{"compound": "bare Cu(100) slab", "system": "surface Cu atom (bonded to H and 8 Cu, and to Si of the adsorbate; 0.1 Å above the adsorbate-free surface's top heavy atom; one of 3 alike) beside reacted SiH3(NiPr2) (split into C6H16NSi (on Cu) and H (on Cu)), coverage 0.99 per nm²", "method": "r²SCAN on r²SCAN+rVV10 geometries", "remark": "other products may be lower", "ground-state q_Bader(Cu) [e]": 0.06, "final-state partial charge on Cu from Bader analysis, including the charge of the core hole [e]": 0.56, "initial-state Cu 2p3/2 CLS range over like atoms (max − min) [eV]": 0.30}